crystal	space group	case	functional	remark	result
monoclinic Sr2CoMoO6	C2/m	2p3/2 core orbital of cobalt	r2SCAN+U	-	binding energy with respect to the top of the valence band 780.45 eV
cubic Laves phase YCo2	-	-	PBEsol	-	spin-resolved e-ph coupling parameter λ (minority spin) 0.56; λtr (minority spin) 0.60
tetragonal In2TeS4	I4/m	-	r2SCAN+rVV10	-	root-mean-square displacement of In along one axis at 0 K 0.045 Å; root-mean-square displacement of Te along one axis at 0 K 0.042 Å; root-mean-square displacement of S along one axis at 0 K 0.055 Å
monoclinic La4N2Te2S	C2/m	-	r2SCAN+SOC	The undoped crystal's own electrons and holes change the coefficient by 10 μV/K or more up to 10¹⁹ per cm³ at 900 K, and the second set's often at heavier doping and lower temperature too. Those values hang on the gap, and on giving electrons and holes the same relaxation time. r2SCAN usually makes a gap too narrow. HSE06 gives these bands a gap of 1.10 eV	undoped electrical conductivity over relaxation time at 600 K 0.0035 ×10¹⁸ per Ω m s; undoped electrical conductivity over relaxation time at 900 K 0.073 ×10¹⁸ per Ω m s
monoclinic LiSb3O8	P21/c	-	r²SCAN	-	electronic part of the relative permittivity (εel) 3.97; ionic dielectric constant ε_ion 7.30; RI 1.99; birefringence Δn 0.077; reflectance in the transparent region below the gap 0.110; electronic polarizability αe 16.1 Å³ per formula unit
cubic RbSm3F10	Fm-3m	-	r²SCAN	-	F_vib(50 K) 43 meV/atom; F_vib(100 K) 40 meV/atom; F_vib(200 K) 26 meV/atom; F_vib(298 K) 2 meV/atom; F_vib(600 K) -113 meV/atom; F_vib(1000 K) -323 meV/atom
orthorhombic LaZnInS3	Pnma	-	r²SCAN	-	root mean square displacement (RMSD) of La along the crystallographic a axis at 298 K 0.103 Å; RMS atomic displacement (La, b axis, 298 K) 0.085 Å; root mean square atomic displacement (La, ∥ c, 298 K) 0.102 Å; root mean square displacement (RMSD) of Zn along the crystallographic a axis at 298 K 0.101 Å; RMS atomic displacement (Zn, b axis, 298 K) 0.126 Å; root mean square atomic displacement (Zn, ∥ c, 298 K) 0.127 Å
Sr2Ru7O18	P-1	-	r²SCAN	-	root mean square displacement (RMSD) of O along the crystallographic a axis at 298 K 0.078 Å; RMS atomic displacement (O, b axis, 298 K) 0.077 Å; root mean square atomic displacement (O, ∥ c, 298 K) 0.077 Å
tetragonal Na2ZnP2O7	P42/mnm	-	r²SCAN	-	average high-frequency dielectric constant ε∞ 2.40
BiAl2S4	P4/nnc	-	r2SCAN+SOC	-	equilibrium electron-hole pair density of the undoped crystal at 900 K 2.1e+15 cm⁻³
monoclinic Ge2TeS2	Cc	-	r2SCAN+rVV10	-	average volume per atom 32.5 Å3/atom
orthorhombic ZnSeO3	Pbca	-	r²SCAN	-	cV(298 K) 0.497 kJ/(kg K)
tetragonal NaZnP	P4/nmm	n-type carriers	HSE06+SOC	-	Seebeck coefficient α for a doping density of 1e+18/cm³ at 900 K -576 uV/K; Seebeck coefficient α for a doping density of 1e+19/cm³ at 900 K -380 uV/K; Seebeck coefficient α for a doping density of 1e+20/cm³ at 900 K -204 uV/K; Seebeck coefficient α for a doping density of 1e+21/cm³ at 900 K -124 uV/K
trigonal BaSn2	P-3m1	n-type carriers	HSE06+SOC	-	Seebeck coefficient α for a doping density of 1e+18/cm³ at 300 K 64 uV/K; Seebeck coefficient α for a doping density of 1e+19/cm³ at 300 K 30 uV/K; Seebeck coefficient α for a doping density of 1e+20/cm³ at 300 K -102 uV/K; Seebeck coefficient α for a doping density of 1e+21/cm³ at 300 K -38 uV/K
tetragonal CdGeN2	I-42d	temperature: 600 K	r²SCAN	-	a-axis phonon thermal conductivity κph 12 W/(m K); lattice contribution to the b-axis thermal conductivity 12 W/(m K); κ_lat (c axis) 11 W/(m K)
orthorhombic ZnBeSe2	Pna21	n-type carriers	r2SCAN+SOC	-	Seebeck coefficient α for a doping density of 1e+18/cm³ at 600 K -520 uV/K; Seebeck coefficient α for a doping density of 1e+19/cm³ at 600 K -340 uV/K; Seebeck coefficient α for a doping density of 1e+20/cm³ at 600 K -219 uV/K; Seebeck coefficient α for a doping density of 1e+21/cm³ at 600 K -103 uV/K
monoclinic ZnSbF5	P21/c	-	r²SCAN	without LO-TO splitting	highest Γ-point phonon frequency 567 cm^-1
orthorhombic BaY2S4	Pnma	temperature: 600 K	r2SCAN+rVV10	-	κL ∥ a (within one 100 nm grain) 1.1 W/(m K); b-axis κph within one 100 nm crystallite 2.1 W/(m K); lattice contribution to the thermal conductivity along c within one grain of size 100 nm 1.1 W/(m K)
Sr2RhF7	P21/c	-	r²SCAN	-	cV(298 K) 0.520 kJ/(kg K)
orthorhombic LaCuO3	Ama2	-	r²SCAN	-	average phonon frequency of the La atoms 137 cm^-1; average phonon frequency of the Cu atoms 276 cm^-1; average phonon frequency of the O atoms 412 cm^-1
trigonal BaMnP2S8	P-3	-	r²SCAN	without LO-TO splitting	highest Γ-point phonon frequency 591 cm^-1
SrB2S4	P21/c	-	r²SCAN	without LO-TO splitting	highest Γ-point phonon frequency 777 cm^-1
trigonal BaVTeO6	P-31c	-	r2SCAN and HSE06	-	electronic part of the relative permittivity (εel) 3.64; ionic dielectric constant ε_ion 8.10; RI 1.91; birefringence Δn 0.244; reflectance in the transparent region below the gap 0.097; electronic polarizability αe 15.0 Å³ per formula unit
orthorhombic Bi2O2S	Pnnm	hole-type charge carriers	r2SCAN+SOC	The undoped crystal's own electrons and holes change the coefficient by 10 μV/K or more up to 10¹⁸ per cm³ at 900 K, and the second set's often at heavier doping and lower temperature too. Those values hang on the gap, and on giving electrons and holes the same relaxation time. r2SCAN usually makes a gap too narrow. HSE06 gives these bands a gap of 1.25 eV	(S²σ/τ)_max at T = 300 K 26 ×10¹⁰ W/(m K² s); (S²σ/τ)_max at T = 600 K 75 ×10¹⁰ W/(m K² s); (S²σ/τ)_max at T = 900 K 100 ×10¹⁰ W/(m K² s)
orthorhombic MgGe2Se3	Immm	n-type carriers	r2SCAN+SOC	The undoped crystal's own electrons and holes change the coefficient by 10 μV/K or more up to 10¹⁹ per cm³ at 900 K, and the second set's often at heavier doping and lower temperature too. Those values hang on the gap, and on giving electrons and holes the same relaxation time. r2SCAN usually makes a gap too narrow. HSE06 gives these bands a gap of 0.88 eV	Seebeck coefficient α for a doping density of 1e+18/cm³ at 300 K -471 uV/K; Seebeck coefficient α for a doping density of 1e+19/cm³ at 300 K -287 uV/K; Seebeck coefficient α for a doping density of 1e+20/cm³ at 300 K -145 uV/K; Seebeck coefficient α for a doping density of 1e+21/cm³ at 300 K -53 uV/K
monoclinic ordered Mg0.5Cd0.5Te	Cm	n-type carriers	HSE06+SOC	-	Seebeck coefficient α for a doping density of 1e+18/cm³ at 300 K -255 uV/K; Seebeck coefficient α for a doping density of 1e+19/cm³ at 300 K -95 uV/K; Seebeck coefficient α for a doping density of 1e+20/cm³ at 300 K -25 uV/K
rhombohedral ZnScGaO4	R3m	temperature: 600 K	r²SCAN	-	median mean free path Λ of thermal energy carriers 27 nm; median speed of heat-carrying phonons 3.4 km s⁻¹; median phonon lifetime (heat-carrying modes) 7.6 ps
monoclinic ordered TiGe0.5Si0.5	P21/m	-	r²SCAN	-	plasma frequency 2.2 eV; root mean square electron velocity on the Fermi surface 0.36 ×10⁶ m/s; ω_log 26 meV; ħω̄_2 30 meV; λ⟨ω²⟩ 110 meV²; phonon energy at 50% of the integrated e-ph coupling strength λ 28 meV
trigonal CaBr2·6H2O	P321	-	r2SCAN and r2SCAN+rVV10	signs depend on the cell's orientation	r41^ion 0.79 pm/V; r11^ion -0.46 pm/V
monoclinic CaP2N4	Cc	hole-type charge carriers	r2SCAN+SOC	-	Seebeck coefficient α for a doping density of 1e+18/cm³ at 300 K 614 uV/K; Seebeck coefficient α for a doping density of 1e+19/cm³ at 300 K 416 uV/K; Seebeck coefficient α for a doping density of 1e+20/cm³ at 300 K 228 uV/K; Seebeck coefficient α for a doping density of 1e+21/cm³ at 300 K 86 uV/K
orthorhombic GdGaO3	Pnma	-	PBEsol	without LO-TO splitting	highest Γ-point phonon frequency 653 cm^-1
monoclinic Cu2CdGeTe2S2	C2	hole-type charge carriers	r2SCAN+SOC	The undoped crystal's own electrons and holes change the coefficient by 10 μV/K or more up to 10¹⁸ per cm³ at 600 K and up to 10¹⁹ at 900 K, and the second set's often at heavier doping and lower temperature too. Those values, of which some even have their sign reversed, hang on the gap, and on giving electrons and holes the same relaxation time. r2SCAN usually makes a gap too narrow. HSE06 gives these bands a gap of 0.97 eV	Seebeck coefficient α for a doping density of 1e+18/cm³ at 900 K -116 uV/K; Seebeck coefficient α for a doping density of 1e+19/cm³ at 900 K 219 uV/K; Seebeck coefficient α for a doping density of 1e+20/cm³ at 900 K 303 uV/K; Seebeck coefficient α for a doping density of 1e+21/cm³ at 900 K 155 uV/K